crystal; space group; functional; result
Cs2MnCl6; Fm-3m; DFT-LDA; "attenuation length at a wavelength of 30.4 nm from time-dependent DFT 142.0 nm; attenuation length at a wavelength of 58.4 nm from time-dependent DFT 9.5 nm; reflectance at a wavelength of 30.4 nm from time-dependent density functional theory 0.41 %; reflectance at a wavelength of 58.4 nm from time-dependent density functional theory 12.6 %; optical penetration depth at 30.4 nm divided by that at 58.4 nm 15.0"
Li3PCl6; R3; DFT-LDA; "attenuation length at a wavelength of 30.4 nm from time-dependent DFT 487.9 nm; attenuation length at a wavelength of 58.4 nm from time-dependent DFT 15.7 nm; reflectance at a wavelength of 30.4 nm from time-dependent density functional theory 0.16 %; reflectance at a wavelength of 58.4 nm from time-dependent density functional theory 5.4 %; optical penetration depth at 30.4 nm divided by that at 58.4 nm 31.1"
PbCl4; P-43m; DFT-LDA; "attenuation length at a wavelength of 30.4 nm from time-dependent DFT 77.8 nm; attenuation length at a wavelength of 58.4 nm from time-dependent DFT 14.0 nm; reflectance at a wavelength of 30.4 nm from time-dependent density functional theory 0.17 %; reflectance at a wavelength of 58.4 nm from time-dependent density functional theory 5.2 %; optical penetration depth at 30.4 nm divided by that at 58.4 nm 5.5"
ThCl4; I41/amd; DFT-LDA; "attenuation length at a wavelength of 30.4 nm from time-dependent DFT 65.1 nm; attenuation length at a wavelength of 58.4 nm from time-dependent DFT 9.4 nm; reflectance at a wavelength of 30.4 nm from time-dependent density functional theory 0.62 %; reflectance at a wavelength of 58.4 nm from time-dependent density functional theory 8.7 %; optical penetration depth at 30.4 nm divided by that at 58.4 nm 7.0"
CsSi2P3; P-4m2; DFT-LDA; "attenuation length at a wavelength of 30.4 nm from time-dependent DFT 143.6 nm; attenuation length at a wavelength of 58.4 nm from time-dependent DFT 24.1 nm; reflectance at a wavelength of 30.4 nm from time-dependent density functional theory 0.29 %; reflectance at a wavelength of 58.4 nm from time-dependent density functional theory 9.0 %; optical penetration depth at 30.4 nm divided by that at 58.4 nm 6.0"
LiAlS4; P21/c; DFT-LDA; "attenuation length at a wavelength of 30.4 nm from time-dependent DFT 311.8 nm; attenuation length at a wavelength of 58.4 nm from time-dependent DFT 17.8 nm; reflectance at a wavelength of 30.4 nm from time-dependent density functional theory 0.28 %; reflectance at a wavelength of 58.4 nm from time-dependent density functional theory 14.1 %; optical penetration depth at 30.4 nm divided by that at 58.4 nm 17.6"
V2CAs MAX phase; -; DFT-LDA; "attenuation length at a wavelength of 30.4 nm from time-dependent DFT 17.9 nm; attenuation length at a wavelength of 58.4 nm from time-dependent DFT 9.7 nm; reflectance at a wavelength of 30.4 nm from time-dependent density functional theory 0.49 %; reflectance at a wavelength of 58.4 nm from time-dependent density functional theory 28.7 %"
RaBe2Cl6; P-1; DFT-LDA; "attenuation length at a wavelength of 30.4 nm from time-dependent DFT 182.7 nm; attenuation length at a wavelength of 58.4 nm from time-dependent DFT 8.5 nm; reflectance at a wavelength of 30.4 nm from time-dependent density functional theory 0.40 %; reflectance at a wavelength of 58.4 nm from time-dependent density functional theory 15.5 %; optical penetration depth at 30.4 nm divided by that at 58.4 nm 21.5"
Li2SeCl6; P-31m; DFT-LDA; "attenuation length at a wavelength of 30.4 nm from time-dependent DFT 296.5 nm; attenuation length at a wavelength of 58.4 nm from time-dependent DFT 9.6 nm; reflectance at a wavelength of 30.4 nm from time-dependent density functional theory 0.36 %; reflectance at a wavelength of 58.4 nm from time-dependent density functional theory 11.9 %; optical penetration depth at 30.4 nm divided by that at 58.4 nm 30.8"
CsAlH4; I41/amd; DFT-LDA; "attenuation length at a wavelength of 30.4 nm from time-dependent DFT 157.8 nm; attenuation length at a wavelength of 58.4 nm from time-dependent DFT 20.7 nm; reflectance at a wavelength of 30.4 nm from time-dependent density functional theory 0.17 %; reflectance at a wavelength of 58.4 nm from time-dependent density functional theory 3.7 %; optical penetration depth at 30.4 nm divided by that at 58.4 nm 7.6"
Li2MgS2; P-3m1; DFT-LDA; "attenuation length at a wavelength of 30.4 nm from time-dependent DFT 691.3 nm; attenuation length at a wavelength of 58.4 nm from time-dependent DFT 28.4 nm; reflectance at a wavelength of 30.4 nm from time-dependent density functional theory 0.10 %; reflectance at a wavelength of 58.4 nm from time-dependent density functional theory 5.1 %; optical penetration depth at 30.4 nm divided by that at 58.4 nm 24.4"
LiAlO2; P63mc; DFT-LDA; "attenuation length at a wavelength of 30.4 nm from time-dependent DFT 26.5 nm; attenuation length at a wavelength of 58.4 nm from time-dependent DFT 5.6 nm; reflectance at a wavelength of 30.4 nm from time-dependent density functional theory 0.71 %; reflectance at a wavelength of 58.4 nm from time-dependent density functional theory 30.2 %"
BP5; Amm2; DFT-LDA; "attenuation length at a wavelength of 30.4 nm from time-dependent DFT 193.2 nm; attenuation length at a wavelength of 58.4 nm from time-dependent DFT 23.4 nm; reflectance at a wavelength of 30.4 nm from time-dependent density functional theory 0.31 %; reflectance at a wavelength of 58.4 nm from time-dependent density functional theory 14.5 %; optical penetration depth at 30.4 nm divided by that at 58.4 nm 8.3"
LiBS2; I-42d; DFT-LDA; "attenuation length at a wavelength of 30.4 nm from time-dependent DFT 197.1 nm; attenuation length at a wavelength of 58.4 nm from time-dependent DFT 14.6 nm; reflectance at a wavelength of 30.4 nm from time-dependent density functional theory 0.30 %; reflectance at a wavelength of 58.4 nm from time-dependent density functional theory 14.9 %; optical penetration depth at 30.4 nm divided by that at 58.4 nm 13.5"
D019 MoRh3; P63/mmc; DFT-LDA; "attenuation length at a wavelength of 30.4 nm from time-dependent DFT 8.0 nm; attenuation length at a wavelength of 58.4 nm from time-dependent DFT 4.0 nm; reflectance at a wavelength of 30.4 nm from time-dependent density functional theory 2.86 %; reflectance at a wavelength of 58.4 nm from time-dependent density functional theory 30.2 %"
TaOsPt4Si; P4/mmm; DFT-LDA; "attenuation length at a wavelength of 30.4 nm from time-dependent DFT 9.4 nm; attenuation length at a wavelength of 58.4 nm from time-dependent DFT 5.3 nm; reflectance at a wavelength of 30.4 nm from time-dependent density functional theory 2.47 %; reflectance at a wavelength of 58.4 nm from time-dependent density functional theory 24.3 %"